{"compound": "Fe₄AlGe₃", "space_group": "#146", "system": "double counting: fixed, kelvin: 600", "method": "PBEsol+DMFT at 600 K with a fixed double counting, paramagnetic", "paramagnet's gap by DMFT [eV]": 0.0, "mass enhancement by DMFT": 2.2, "electronic heat capacity coefficient γ by DMFT, per formula unit [mJ/(mol K²)]": 74.6, "paramagnet's largest lasting local moment along one axis by DMFT [μB]": 0.9, "largest instantaneous local moment along one axis by DMFT [μB]": 1.91}
{"compound": "TaMn₄Co₁₀Ge₅", "space_group": "#87", "system": "double counting: fixed, kelvin: 600", "method": "PBEsol+DMFT at 600 K with a fixed double counting, paramagnetic", "paramagnet's gap by DMFT [eV]": 0.0, "paramagnet's largest lasting local moment along one axis by DMFT [μB]": 3.5, "largest instantaneous local moment along one axis by DMFT [μB]": 3.62}
{"compound": "Mn2Be17", "space_group": "R-3m", "system": "double counting: fixed, kelvin: 600", "method": "PBEsol+DMFT at 600 K with a fixed double counting, paramagnetic", "paramagnet's gap by DMFT [eV]": 0.0, "mass enhancement by DMFT": 2.9, "electronic heat capacity coefficient γ by DMFT, per formula unit [mJ/(mol K²)]": 87.0, "paramagnet's largest lasting local moment along one axis by DMFT [μB]": 1.6, "largest instantaneous local moment along one axis by DMFT [μB]": 2.40}
{"compound": "LaYCo₆Ni₄", "space_group": "#191", "system": "double counting: fixed, kelvin: 600", "method": "PBEsol+DMFT at 600 K with a fixed double counting, paramagnetic", "paramagnet's gap by DMFT [eV]": 0.0, "mass enhancement by DMFT": 2.2, "electronic heat capacity coefficient γ by DMFT, per formula unit [mJ/(mol K²)]": 169.3, "paramagnet's largest lasting local moment along one axis by DMFT [μB]": 0.8, "largest instantaneous local moment along one axis by DMFT [μB]": 1.61}
{"compound": "MnSe", "space_group": "#215", "system": "double counting: following, kelvin: 600", "method": "PBEsol+DMFT at 600 K, paramagnetic", "paramagnet's gap by DMFT [eV]": 2.5, "paramagnet's largest lasting local moment along one axis by DMFT [μB]": 4.8, "largest instantaneous local moment along one axis by DMFT [μB]": 4.80, "experiment": "MnSe (NaCl type, Fm-3m): band gap = 2.5 eV"}
{"compound": "TiVO₄", "space_group": "#65", "system": "double counting: following, kelvin: 600", "method": "PBEsol+DMFT at 600 K, paramagnetic", "paramagnet's gap by DMFT [eV]": 0.4, "paramagnet's largest lasting local moment along one axis by DMFT [μB]": 1.0, "largest instantaneous local moment along one axis by DMFT [μB]": 1.54}
{"compound": "Cs₂CrSe₂", "space_group": "#72", "system": "u: 6.3, double counting: following, kelvin: 600", "method": "PBEsol+DMFT at 600 K with U = 6.3 eV, paramagnetic", "paramagnet's gap by DMFT [eV]": 0.0, "paramagnet's largest lasting local moment along one axis by DMFT [μB]": 4.0, "largest instantaneous local moment along one axis by DMFT [μB]": 4.12}
{"compound": "Ca4Mn3O7", "space_group": "R3", "system": "double counting: following, kelvin: 600", "method": "PBEsol+DMFT at 600 K, paramagnetic", "paramagnet's gap by DMFT [eV]": 4.4, "paramagnet's largest lasting local moment along one axis by DMFT [μB]": 4.9, "largest instantaneous local moment along one axis by DMFT [μB]": 4.87}
{"compound": "NaNi₂O₄", "space_group": "#12", "system": "double counting: following, kelvin: 600", "method": "PBEsol+DMFT at 600 K with no U on the anions, paramagnetic", "paramagnet's gap by DMFT [eV]": 0.0, "mass enhancement by DMFT": 1.6, "electronic heat capacity coefficient γ by DMFT, per formula unit [mJ/(mol K²)]": 22.4, "paramagnet's largest lasting local moment along one axis by DMFT [μB]": 0.4, "largest instantaneous local moment along one axis by DMFT [μB]": 1.24}
{"compound": "Mn₃AlC", "space_group": "#221", "system": "double counting: fixed, kelvin: 600", "method": "PBEsol+DMFT at 600 K with a fixed double counting, paramagnetic", "paramagnet's gap by DMFT [eV]": 0.0, "paramagnet's largest lasting local moment along one axis by DMFT [μB]": 2.1, "largest instantaneous local moment along one axis by DMFT [μB]": 2.76}
{"compound": "Mg₃CoO₄", "space_group": "#221", "system": "double counting: following, kelvin: 600", "method": "PBEsol+DMFT at 600 K, paramagnetic", "paramagnet's gap by DMFT [eV]": 4.4, "paramagnet's largest lasting local moment along one axis by DMFT [μB]": 2.9, "largest instantaneous local moment along one axis by DMFT [μB]": 2.88}
{"compound": "TiVF₆", "space_group": "#149", "system": "double counting: following, kelvin: 600", "method": "PBEsol+DMFT at 600 K, paramagnetic", "paramagnet's gap by DMFT [eV]": 4.5, "paramagnet's largest lasting local moment along one axis by DMFT [μB]": 3.0, "largest instantaneous local moment along one axis by DMFT [μB]": 3.01}